formula & space group & system & functional & remark & result \\
\hline
ordered YSc$_{1.5}$In$_{0.5}$N$_{3}$ & C2/m, monoclinic & - & r²SCAN & - & unit-cell edge length a 17.08 Å; unit-cell edge length b 3.308 Å; cell parameter along the c axis 5.742 Å; ρ 5.558 g cm⁻³; mean NN distance 2.299 Å; β angle of the conventional unit cell 109.6 degrees \\
(11$\bar{2}$0)-oriented NaMoO$_{2}$ surface & R$\bar{3}$m, rhombohedral & 5.6 Å film & RPBE & doubtful: the gap is so narrow that the bands may be crossed or inverted & computed E$_{g}$^dir 0.119 eV \\
K2PtC2 & P-3m1 & Co substituting for Pt, 1 in 6 & PET-OMat-S (machine-learned potential) & - & substitutional energy 2.34 eV \\
α-tin monoxide & P4/nmm, tetragonal & free-standing 2D crystal, 3 layers & r²SCAN+D3(BJ) & - & cleavage energy 0.50 J m-2 \\
YNi$_{5}$ & P6/mmm, hexagonal & substitutional Ca on the Y site (CaY), 1 in 6 & r²SCAN & - & electronic DOS in a window of about ±0.4 eV centered on the Fermi energy 0.900 states/eV per atom; spin polarization near the Fermi level -55.64 %; net spin magnetic moment per cell 12.27 μ_B; maximum local spin moment 0.542 μ_B \\
Sr2ZrTiO6 & I4/m & - & B3LYP & - & computed E$_{gap}$ 4.52 eV \\
CuZn & - & (110)-oriented film, about 8 Å thick & PBE & - & work function Φ 4.58 eV \\
CdCl2 & P-4m2 & sheet, 1 layer & r²SCAN+rVV10 & - & cleavage energy 0.20 J m-2 \\